First-principles data

Compound, Case, Functional, Remark, Integrated s spin density within the atom's PAW sphere [electrons], p component of the local spin magnetization in the PAW sphere [electrons], on-site d spin population (PAW sphere) [electrons]
amorphous InGaZnO4, "In atom (neighbours O at 2.04, 2.11, 2.16, 2.24 and 2.26 Å; H at 2.13 Å; nearest metal Zn at 3.04 Å; 2.13 Å from the defect) at an O vacancy holding two H (charge +1; as two H on metals; the missing O was bonded to 3 In and 1 Zn; nearest metals Zn at 1.7 Å, In at 2.3 Å, In at 2.3 Å, In at 2.5 Å and Zn at 3.0 Å)", r²SCAN, a learned potential made the glass; the structure isn't a minimum in HSE06; this form is never the stable one in HSE06, 0.001, 0.007, 0.011